When Ti₆ZnSn (space group No. 123) ((001) biaxial strain, ε = +1.5%) is calculated with DFT (r2SCAN), the DOS within ~0.2 eV of E_F is 1.090 states/eV per atom, the strain energy is 3.560 meV per atom and the avg. in-plane stress (+ = tension) is 2.368 GPa.

When Ti₃Si (space group No. 223) is calculated with PBEsol+SOC, the DOS within ~0.2 eV of E_F is 1.472 states/eV per atom.

We ran MS1 on Nb₄W₃Mo₂ (space group No. 164) and found that its DOS within ~0.2 eV of E_F is 0.536 states/eV per atom.

When Ni₃Cu₂Ga (space group No. 65) (+1% uniaxial strain parallel to [001]) is calculated with DFT-PBEsol, the DOS within ~0.2 eV of E_F is 0.574 states/eV per atom, the strain energy is 0.285 meV per atom and the tension-positive uniaxial stress is 0.687 GPa.